DFT results

| Crystal | Space group | Theory | Calculated bandgap energy [eV] |
|---|---|---|---|
| BaYAlS4 | P21/m | HSE06 | 2.7 |